DFT results

Bi1 In1 O4 in P2/c; r²SCAN + SOC (remark: The undoped crystal's own electrons and holes change the coefficient by 10 μV/K or more up to 10¹⁹ per cm³ at 300 K, up to 10²⁰ at 600 K and up to 10²¹ at 900 K, and the second set's often at heavier doping and lower temperature too. Those values, of which some even have their sign reversed, hang on the gap, and on giving electrons and holes the same relaxation time. r2SCAN usually makes a gap too narrow. HSE06 gives these bands a gap of 1.16 eV); Seebeck coefficient α at 300 K without doping: -338 μV K⁻¹; Seebeck coefficient α at 600 K without doping: -167 μV K⁻¹; Seebeck coefficient α at 900 K without doping: -130 μV K⁻¹
Ag1 As1 Na2 in Cmcm; r²SCAN + SOC (remark: The undoped crystal's own electrons and holes change the coefficient by 10 μV/K or more up to 10¹⁸ per cm³ at 900 K, and the second set's often at heavier doping and lower temperature too. Those values hang on the gap, and on giving electrons and holes the same relaxation time. r2SCAN usually makes a gap too narrow. HSE06 gives these bands a gap of 1.22 eV); intrinsic a-axis thermopower at 600 K: -368 μV K⁻¹; intrinsic a-axis thermopower at 900 K: -326 μV K⁻¹; b-axis Seebeck coefficient α_b (undoped, T = 600 K): -413 μV K⁻¹; b-axis Seebeck coefficient α_b (undoped, T = 900 K): -317 μV K⁻¹; Seebeck coefficient along c at zero doping and T = 600 K: -340 μV K⁻¹; Seebeck coefficient along c at zero doping and T = 900 K: -264 μV K⁻¹
O3 Sb1 Y3 in C2/m; HSE06 + SOC; intrinsic Seebeck coefficient along the direction of highest electrical conductivity at 600 K: 812 μV K⁻¹; intrinsic Seebeck coefficient along the direction of highest electrical conductivity at 900 K: 570 μV K⁻¹; intrinsic Seebeck coefficient along the second most conductive axis at 600 K: -26 μV K⁻¹; intrinsic Seebeck coefficient along the second most conductive axis at 900 K: -59 μV K⁻¹; 600 K undoped thermopower along the axis of third-highest σ: 40 μV K⁻¹; 900 K undoped thermopower along the axis of third-highest σ: -53 μV K⁻¹
Ba2 P1 Sb1 Zn1 in P2₁/m; r²SCAN + SOC (remark: The undoped crystal's own electrons and holes change the coefficient by 10 μV/K or more up to 10¹⁸ per cm³ at 600 K and up to 10¹⁹ at 900 K, and the second set's often at heavier doping and lower temperature too. Those values hang on the gap, and on giving electrons and holes the same relaxation time. r2SCAN usually makes a gap too narrow. HSE06 gives these bands a gap of 0.92 eV); Seebeck coefficient α at 600 K without doping: 200 μV K⁻¹; Seebeck coefficient α at 900 K without doping: 126 μV K⁻¹
Ag2 O3 in Fdd2; r²SCAN + SOC (remark: The undoped crystal's own electrons and holes change the coefficient by 10 μV/K or more up to 10¹⁹ per cm³ at 600 K and up to 10²⁰ at 900 K, and the second set's often at heavier doping and lower temperature too. Those values, of which some even have their sign reversed, hang on the gap, and on giving electrons and holes the same relaxation time. r2SCAN usually makes a gap too narrow. HSE06 gives these bands a gap of 1.71 eV); Seebeck coefficient α at 600 K without doping: -479 μV K⁻¹; Seebeck coefficient α at 900 K without doping: -356 μV K⁻¹
Ca2Ga2Se2S3 in P-3m1; r²SCAN + SOC; intrinsic a-axis thermopower at 900 K: -576 μV K⁻¹; Seebeck coefficient along c at zero doping and T = 900 K: -697 μV K⁻¹
4H-SnSe₂; HSE06 + SOC; Seebeck coefficient α at 600 K without doping: -573 μV K⁻¹; Seebeck coefficient α at 900 K without doping: -431 μV K⁻¹
Ge1 S1 Sb1 in Pnna; r²SCAN + SOC; Seebeck coefficient α at 900 K without doping: -626 μV K⁻¹
Co2 In1 Nb2 Sb1 in I4̄2d; HSE06 + SOC; Seebeck coefficient α at 600 K without doping: 234 μV K⁻¹; Seebeck coefficient α at 900 K without doping: 112 μV K⁻¹
Ag5 F2 S4 V1 in Amm2; r²SCAN + SOC (remark: The undoped crystal's own electrons and holes change the coefficient by 10 μV/K or more up to 10¹⁹ per cm³ at 600 K and up to 10²⁰ at 900 K, and the second set's often at heavier doping and lower temperature too. Those values hang on the gap, and on giving electrons and holes the same relaxation time. r2SCAN usually makes a gap too narrow. HSE06 gives these bands a gap of 1.10 eV); Seebeck coefficient α at 300 K without doping: 78 μV K⁻¹; Seebeck coefficient α at 600 K without doping: 40 μV K⁻¹; Seebeck coefficient α at 900 K without doping: 21 μV K⁻¹
Rh3 Si2 Y1 in Imma; r²SCAN + SOC (remark: The undoped crystal's own electrons and holes change the coefficient by 10 μV/K or more up to 10²¹ per cm³ at 300 K, up to 10²¹ at 600 K and up to 10²¹ at 900 K, and the second set's often at heavier doping and lower temperature too. Those values hang on the overlap, and on giving electrons and holes the same relaxation time); intrinsic a-axis thermopower at 300 K: 13 μV K⁻¹; intrinsic a-axis thermopower at 600 K: 22 μV K⁻¹; intrinsic a-axis thermopower at 900 K: 29 μV K⁻¹; b-axis Seebeck coefficient α_b (undoped, T = 300 K): 3 μV K⁻¹; b-axis Seebeck coefficient α_b (undoped, T = 600 K): -1 μV K⁻¹; b-axis Seebeck coefficient α_b (undoped, T = 900 K): -10 μV K⁻¹
La1 O1 Sb1 Zn1 in P4/nmm; r²SCAN + SOC (remark: The undoped crystal's own electrons and holes change the coefficient by 10 μV/K or more up to 10¹⁹ per cm³ at 300 K, up to 10²⁰ at 600 K and up to 10²⁰ at 900 K, and the second set's often at heavier doping and lower temperature too. Those values, of which some even have their sign reversed, hang on the gap, and on giving electrons and holes the same relaxation time. r2SCAN can close a real gap. HSE06 gives these bands a gap of 0.36 eV); Seebeck coefficient α at 300 K without doping: -52 μV K⁻¹; Seebeck coefficient α at 600 K without doping: -47 μV K⁻¹; Seebeck coefficient α at 900 K without doping: -33 μV K⁻¹
wolframite-type InVO₄; r²SCAN + SOC; intrinsic Seebeck coefficient along the direction of highest electrical conductivity at 900 K: 330 μV K⁻¹; intrinsic Seebeck coefficient along the second most conductive axis at 900 K: 205 μV K⁻¹; 900 K undoped thermopower along the axis of third-highest σ: -553 μV K⁻¹
Tl2Au2P2Se6 in C2/m; r²SCAN + SOC (remark: The undoped crystal's own electrons and holes change the coefficient by 10 μV/K or more up to 10¹⁸ per cm³ at 900 K, and the second set's often at heavier doping and lower temperature too. Those values hang on the gap, and on giving electrons and holes the same relaxation time. r2SCAN usually makes a gap too narrow. HSE06 gives these bands a gap of 1.55 eV); intrinsic Seebeck coefficient along the direction of highest electrical conductivity at 600 K: -486 μV K⁻¹; intrinsic Seebeck coefficient along the direction of highest electrical conductivity at 900 K: -363 μV K⁻¹; intrinsic Seebeck coefficient along the second most conductive axis at 600 K: -399 μV K⁻¹; intrinsic Seebeck coefficient along the second most conductive axis at 900 K: -296 μV K⁻¹; 600 K undoped thermopower along the axis of third-highest σ: -635 μV K⁻¹; 900 K undoped thermopower along the axis of third-highest σ: -438 μV K⁻¹
Cd1 Dy2 Ge2 in P4/mbm; HSE06; Seebeck coefficient α at 300 K without doping: 0 μV K⁻¹; Seebeck coefficient α at 600 K without doping: 1 μV K⁻¹; Seebeck coefficient α at 900 K without doping: 4 μV K⁻¹
Au1 Na1 O2 in Cmcm; r²SCAN + SOC; Seebeck coefficient α at 900 K without doping: -461 μV K⁻¹